Calculated properties

GGA-PBEsol run on Mg2Zn2S3Te [#8] finished: calculated band gap = 1.17 eV
GGA-PBEsol run on Y3RhO7 [C2221] finished: cell volume per atom = 12.7 Å^3/atom
HISS run on (001) DyAgTe2 surface [#113], d_slab = 4.7 Å finished: max. atomic spin moment ms = 5.029 μ_B
r2SCAN+SOC run on SnHg3S4 [I-42m], Cu substituting for Sn, 1 in 4 finished: substitution energy E_sub = -0.73 eV
HSE06+D3 run on In3Ga3SeTe5 [#8], two-dimensional (2D) nanosheet, 1L finished: calculated Eg^dir = 2.083 eV
GGA-PBEsol run on WV2IrO8 [#44], neutral vanadium vacancy (Vac(V)) (site 1 of 2), 36-atom simulation cell, with respect to the elemental phases (remark: doubtful) finished: formation energy = 4.86 eV
r²SCAN run on (110) HfTi4C5 surface [#139], d_slab = 6.6 Å finished: near-Fermi-level density of states (DOS, window half-width ≈ 0.2 eV) = 0.180 states/eV per atom
HSE run on (11-20) MgCd2ZnSe4 surface [#156], d_slab = 6.3 Å finished: calculated Eg^dir = 2.949 eV
r²SCAN run on CuPt-ordered Ga2PAs, neutral lithium at an interstitial site (Li(i)), 28-atom simulation cell, with respect to the elemental phases finished: formation energy = 0.65 eV
r2SCAN+D3(BJ) run on Zn6SiGe2O12 [#1] finished: mean high-frequency relative permittivity = 3.179, n∞ (orientational average) = 1.783
GGA-PBEsol run on Hg2ZnTe3 [I-4m2], (100) surface, 4.5 Å film finished: calculated band gap = 1.41 eV
r²SCAN run on (100) RuCo2Cu surface [#119], d_slab = 7.0 Å finished: vacuum work function = 4.54 eV
r²SCAN run on Sc6ReO12 [R-3], (10-11) surface, 11.7 Å film finished: net spin moment = 0.05 μB/atom
HSE run on scheelite-type YVO4 [#88], iridium atom occupying a vanadium lattice site (Ir(V)), dopant: Ir, 12.5% finished: calculated largest energy gap near the Fermi level = 2.702 eV, calculated HOMO-LUMO gap = 2.702 eV; vs lab value: undoped YVO4 (I41/amd): band gap = 3.7 eV (phosphor host, Eu activated)
r²SCAN run on YPt5Al2 [I4/mmm] finished: cell volume per atom = 15.8 Å^3/atom
DFT-LDA run on W2S3Te [#12], two-dimensional (2D) nanosheet, 1L (remark: doubtful) finished: hole effective mass (harmonic mean over directions) = 4.517 m_0
GAM run on Mo2Ir5Pt [#38], titanium atom occupying a molybdenum lattice site (TiMo) (site 2 of 2), 1 of 8 replaced finished: near-Fermi-level density of states (DOS, window half-width ≈ 0.4 eV) = 0.733 states/eV per atom
r²SCAN run on La4SbTe2Se [#10] finished: near-Fermi-level density of states (DOS, window half-width ≈ 0.4 eV) = 0.556 states/eV per atom
OFR2 run on Ba3SiO [#74], phosphorus atom occupying an oxygen lattice site (PO), 1 of 6 replaced (remark: doubtful: it includes the strain energy of another functional's geometry) finished: substitution energy E_sub = 4.38 eV
HSE12s run on UB2O6 [#15], two-dimensional (2D) nanosheet, N = 2 layers (remark: doubtful) finished: electron effective mass m* = 6.81 m_0
GGA-PBEsol run on (11-20) Li4SrAs2 surface [#166], d_slab = 8.7 Å finished: conduction band minimum below the vacuum level = 2.67 eV
OFR2 run on (100) Y2Ge3N4O3 surface [#113], d_slab = 11.7 Å finished: ionization potential = 5.20 eV
PET-OMat-S (machine-learned potential) run on Ni3C [P6322], (11-20) surface, 9.0 Å film finished: surface energy = 2.26 J m⁻²
HISS run on HfMoFe4 [#216] finished: near-Fermi-level density of states (DOS, window half-width ≈ 0.4 eV) = 0.300 states/eV per atom, spin polarisation in the vicinity of the Fermi level = 48.97 %, max. atomic spin moment ms = 2.958 μ_B